amorphous SiO2 with 4.1 OH per nm², reaction O-H* + RuCpEt(CO)2 → O-RuEt(CO)2* + CpH (RuCpEt(CO)2 = dicarbonyl(cyclopentadienyl)(ethyl)ruthenium), 1.45 nm² cell, gas at 10 Pa | transition-state theory on ωB97M-V//r2SCAN+rVV10 (remark: r2SCAN+rVV10 missed its lab check on sticking probabilities; one patch of a glass that a learned potential made; the adsorbed and transition states count from slightly different forms of the surface; the reference surface relaxed to a lower form; the slab has a lower form; with estimated vibrations) | lg(k/s⁻¹) for the reaction starting from the adsorbed state, 250 °C: -0.7
clean W(110), reaction [C3H9O3Si]* + HfCl4 → Cl* + [C3H9O3Si]HfCl3* at a full inhibitor layer of trimethoxy(phenyl)silane (bound by SiPh(OMe)3 → SiC9H13O3* + ½ H2; 1.3 per nm²), 1.48 nm² cell, gas at 10 Pa | transition-state theory on optB88-vdW//r2SCAN+rVV10 (remark: not checked against measurements; a lower path may exist; from a constrained structure, not a true saddle; the top may be a constrained point on the way into the layer; with estimated vibrations) | lg(k/s⁻¹) for the reaction starting from the adsorbed state, 250 °C: 8.5
clean Ru(0001), reaction APTES → Si(OEt)2(C3H8N)* + OEt* (APTES = (3-aminopropyl)triethoxysilane), 1.01 nm² cell, gas at 10 Pa | transition-state theory on rev-vdW-DF2//r2SCAN+rVV10 (remark: this method missed its lab check on sticking probabilities; crowded by its periodic images) | lg(k/s⁻¹) for the reaction starting from the adsorbed state, 250 °C: 10.5
a-Al₂O₃ with a surface OH coverage of 7.2 per nm², reaction O-[C3H9Si]* + MoO2Cl2 → O-MoOCl2(O[C3H9Si])* at a full inhibitor layer of chlorotrimethylsilane (bound by SiMe3Cl + H* → SiC3H9* + HCl; 2.7 per nm²), 1.11 nm² cell, gas at 10 Pa | transition-state theory on rev-vdW-DF2//r2SCAN+rVV10 (remark: not checked against measurements; one patch of a glass that a learned potential made; the slab has a lower form; with estimated vibrations) | lg(k/s⁻¹) for the reaction starting from the adsorbed state, 400 °C: 2.2
bare Cu(111), reaction Hf(NMe2)4 → Hf(NMe2)3* + NMe2* (Hf(NMe2)4 = tetrakis(dimethylamido)hafnium) at a full inhibitor layer of CF3COOH (bound by CF3COOH → C2O2F3* + ½ H2; 6.1 per nm²), 1.48 nm² cell, gas at 10 Pa | transition-state theory on rev-vdW-DF2//r2SCAN+rVV10 (remark: not checked against measurements; a lower path may exist; from a constrained structure, not a true saddle; the adsorbed precursor is ionized, so this holds only at about one per cell; the inhibitors move aside, over an unknown barrier; with estimated vibrations) | lg(k/s⁻¹) for the reaction starting from the adsorbed state, 250 °C: -40.1
amorphous HfO2 with 6.7 OH per nm², reaction O-[C3H9Si]* + Hf(NMe2)4 → O-Hf(NMe2)3* + [C3H9Si]NMe2 (Hf(NMe2)4 = tetrakis(dimethylamido)hafnium) at a full inhibitor layer of hexamethyldisilazane (bound by SiMe3(NHSiMe3) + H* → SiC3H9* + SiC3H11N; 2.5 per nm²), 1.19 nm² cell, gas at 10 Pa | transition-state theory on rev-vdW-DF2//r2SCAN+rVV10 (remark: not checked against measurements; an unconfirmed saddle; one patch of a glass that a learned potential made; other bonds change too; with estimated vibrations) | lg(k/s⁻¹) for the reaction starting from the adsorbed state, 250 °C: -10.5
clean Mo(110), reaction [C5H4N]* + Mo(PhEt)2 → [C5H4N]Mo(PhEt)* + PhEt (Mo(PhEt)2 = bis(ethylbenzene)molybdenum) at a full inhibitor layer of pyridine (bound by pyridine → C5H4N* + ½ H2; 4.6 per nm²), 1.54 nm² cell, gas at 10 Pa | transition-state theory on optB88-vdW//r2SCAN+rVV10 (remark: not checked against measurements; a structure isn't fully relaxed; from a constrained structure, not a true saddle; with estimated vibrations) | lg(k/s⁻¹) for the reaction starting from the adsorbed state, 250 °C: -17.3
β-Si3N4(0001) with 6.0 OH and 6.0 NH per nm², reaction Ru(acac)2(CO)2 → Ru(acac)2(CO)* + CO (Ru(acac)2(CO)2 = bis(acetylacetonato)dicarbonylruthenium), 1.50 nm² cell, gas at 10 Pa | transition-state theory on ωB97M-V//r2SCAN+rVV10 (remark: r2SCAN+rVV10 missed its lab check on sticking probabilities; a lower path may exist; the saddle may be that of another motion; the slab has a lower form; with estimated vibrations) | lg(k/s⁻¹) for the reaction starting from the adsorbed state, 250 °C: -3.9
a-TiO₂ with a surface OH coverage of 4.1 per nm², reaction O-[C3H9Si]* + Hf(NMe2)4 → O-Hf(NMe2)3* + [C3H9Si]NMe2 (Hf(NMe2)4 = tetrakis(dimethylamido)hafnium) at a full inhibitor layer of (dimethylamino)trimethylsilane (bound by SiMe3(NMe2) + H* → SiC3H9* + C2H7N; 3.4 per nm²), less one molecule per cell,, 1.46 nm² cell, gas at 10 Pa | transition-state theory on rev-vdW-DF2//r2SCAN+rVV10 (remark: not checked against measurements; an unconfirmed saddle; one patch of a glass that a learned potential made; with estimated vibrations) | lg(k/s⁻¹) for the reaction starting from the adsorbed state, 250 °C: -10.8